Within r2SCAN, Au1 La3 Ru1 in Pnma, no. 62 is found to have a first-neighbor distance r(La–Ru) of 2.49 angstrom and a first-neighbor distance r(La–Au) of 3.16 angstrom.
Within r2SCAN, Ag1 Co5 S8 in F-43m, no. 216 is found to have a first-neighbor distance r(Co–S) of 2.22 angstrom and a first-neighbor distance r(Ag–S) of 2.38 angstrom.
La6 Mn1 Sb2 in P-62m, no. 189 was studied in r²SCAN+rVV10, where its first-neighbor distance r(La–Mn) equals 3.10 angstrom and its first-neighbor distance r(La–Sb) equals 3.34 angstrom.
Within r²SCAN+U+rVV10, Cl8 K3 Na3 V1 in R-3m, no. 166 is found to have a first-neighbor distance r(V–Cl) of 2.54 angstrom, a first-neighbor distance r(Na–Cl) of 2.79 angstrom and a first-neighbor distance r(K–Cl) of 3.05 angstrom.
Na2NiSnF8 in Cmmm was studied in r²SCAN+U, where its first-neighbor distance r(Ni–F) equals 1.89 angstrom, its first-neighbor distance r(Sn–F) equals 1.96 angstrom and its first-neighbor distance r(Na–F) equals 2.18 angstrom.
Al1 Ta1 in P2_1/m, no. 11 was studied in r2SCAN, where its first-neighbor distance r(Ta–Al) equals 2.70 angstrom.
Within r²SCAN+rVV10, As2 Au2 Ba1 Eu1 in P-3m1, no. 164 is found to have a first-neighbor distance r(Au–As) of 2.60 angstrom, a first-neighbor distance r(Eu–Au) of 3.24 angstrom and a first-neighbor distance r(Ba–As) of 3.45 angstrom.
Cu1 Ga5 Te8 in C2, no. 5 was studied in r²SCAN+rVV10, where its first-neighbor distance r(Cu–Te) equals 2.56 angstrom and its first-neighbor distance r(Ga–Te) equals 2.59 angstrom.
Au3 Cu4 in I4/mmm, no. 139 was studied in r2SCAN, where its Cu–Cu nearest-neighbor distance equals 2.49 angstrom and its first-neighbor distance r(Cu–Au) equals 2.65 angstrom.
Within r²SCAN+rVV10, Sc4MgSb5 in Immm is found to have a first-neighbor distance r(Sc–Sb) of 2.91 angstrom and a first-neighbor distance r(Mg–Sb) of 2.93 angstrom.
Ag(NH3)2F·2NH3 in Pnna, no. 52 was studied in r²SCAN+rVV10, where its first-neighbor distance r(N–H) equals 1.01 angstrom, its first-neighbor distance r(H–F) equals 1.84 angstrom and its first-neighbor distance r(Ag–N) equals 2.09 angstrom.
Cr1 K2 Li1 Se4 in Fddd, no. 70 was studied in r²SCAN+rVV10, where its first-neighbor distance r(Cr–Se) equals 2.26 angstrom, its first-neighbor distance r(Li–Se) equals 2.51 angstrom and its first-neighbor distance r(K–Se) equals 3.36 angstrom.
Within r²SCAN+U+rVV10, Cl6 Sn1 V1 in P-31c, no. 163 is found to have a first-neighbor distance r(Sn–Cl) of 2.47 angstrom and a first-neighbor distance r(V–Cl) of 2.47 angstrom.
Within r2SCAN, Pr1 Sc1 Si1 in I4/mmm, no. 139 is found to have a first-neighbor distance r(Sc–Si) of 2.89 angstrom and a first-neighbor distance r(Pr–Si) of 3.19 angstrom.
Cl4 Co1 Hg1 in P-42c, no. 112 was studied in r²SCAN+U+rVV10, where its first-neighbor distance r(Co–Cl) equals 2.28 angstrom and its first-neighbor distance r(Hg–Cl) equals 2.51 angstrom.
LaY2In3 in P4/mmm was studied in r2SCAN, where its first-neighbor distance r(Y–In) equals 3.25 angstrom and its first-neighbor distance r(La–In) equals 3.43 angstrom.
Within r²SCAN+U, Cs1 O5 P1 V1 in P2_12_12_1, no. 19 is found to have a first-neighbor distance r(P–O) of 1.52 angstrom, a first-neighbor distance r(V–O) of 1.60 angstrom and a first-neighbor distance r(Cs–O) of 3.08 angstrom.
Pd15AuIn4 in P4/mmm was studied in r2SCAN, where its first-neighbor distance r(Pd–Au) equals 2.80 angstrom, its Pd–Pd nearest-neighbor distance equals 2.80 angstrom and its first-neighbor distance r(Pd–In) equals 2.81 angstrom.
Zr6ZnGa in P4/mmm was studied in r2SCAN, where its first-neighbor distance r(Zr–Ga) equals 3.07 angstrom, its first-neighbor distance r(Zr–Zn) equals 3.07 angstrom and its Zr–Zr nearest-neighbor distance equals 3.07 angstrom.
Within r²SCAN+rVV10, NaCa2Cl5 in Cmcm is found to have a first-neighbor distance r(Ca–Cl) of 2.65 angstrom and a first-neighbor distance r(Na–Cl) of 2.70 angstrom.
Within r2SCAN, Mn4 S8 Zn1 in R-3m, no. 166 is found to have a first-neighbor distance r(Mn–S) of 2.36 angstrom and a first-neighbor distance r(Zn–S) of 2.50 angstrom.
Within r2SCAN, YZnGa in P-6m2 is found to have a first-neighbor distance r(Zn–Ga) of 2.51 angstrom and a first-neighbor distance r(Y–Ga) of 3.11 angstrom.
YMg4Zn in Pmma was studied in r2SCAN, where its first-neighbor distance r(Mg–Zn) equals 2.66 angstrom, its first-neighbor distance r(Y–Zn) equals 2.96 angstrom and its Mg–Mg nearest-neighbor distance equals 3.03 angstrom.
Within r²SCAN+rVV10, Ba2 S1 Te1 in P4/mmm, no. 123 is found to have a first-neighbor distance r(Ba–S) of 3.37 angstrom and a first-neighbor distance r(Ba–Te) of 3.37 angstrom.